DFT results

Calculations on monoclinic Ti₃Mn₂O₈ (C2/m, No. 12) with r²SCAN+U+rVV10 yield a magnetization M of 0.00 μB/atom.
With r²SCANh, we obtain for triclinic Bi₁₅O₂₄B (P1, No. 1) a magnetization M of 0.00 μB/atom.
With DFT (r2SCAN), we obtain for Sr3Sb2O8 (R-3m) a magnetization M of 0.00 μB/atom.
Calculations on orthorhombic AlSrH₅ (Pnma, No. 62) with DFT (r2SCAN) yield a magnetization M of 0.00 μB/atom.
Calculations on rocksalt titanium nitride with DFT-PBEsol yield a magnetization M of 0.00 μB/atom.
Calculations on monoclinic PdY₅Se₄ (C2/m, No. 12) with DFT (r2SCAN) yield a magnetization M of 0.00 μB/atom.
With DFT (r2SCAN), we obtain for TbZn2Ga2 (I4/mmm) (remark: 4f moments left out) a magnetization M of 0.00 μB/atom.
Calculations on triclinic V₃CrO₆ (P1, No. 1) with r²SCAN+U (remark: the magnetic order is undecided) yield a magnetization M of 0.00 μB/atom.
Calculations on Hf4O (Cmce) with DFT (r2SCAN) yield a magnetization M of 0.00 μB/atom.
Calculations on trigonal Bi₃Pd₂Te (P3̄m1, No. 164) with r²SCAN+rVV10 yield a magnetization M of 0.00 μB/atom.
Calculations on tetragonal Al₂CuAsSe₂ (I4̄m2, No. 119) with r²SCAN+rVV10 yield a magnetization M of 0.00 μB/atom.
Calculations on rhombohedral Nb₂HfScC₄ (R3̄m, No. 166) with DFT (r2SCAN) yield a magnetization M of 0.00 μB/atom.
Calculations on tetragonal W₄Ta₅ (I4/mmm, No. 139) with r²SCAN+rVV10 yield a magnetization M of 0.00 μB/atom.
Calculations on orthorhombic CuBiSe (Pnma, No. 62) with r²SCAN+rVV10 yield a magnetization M of 0.00 μB/atom.
With hybrid DFT (HSE06), we obtain for monoclinic Mo₈ScLa₁₅O₄₈ (Cm, No. 8) a magnetization M of 0.00 μB/atom.
Calculations on orthorhombic Nb₃B₄ (Immm, No. 71) with r²SCAN+rVV10 yield a magnetization M of 0.00 μB/atom.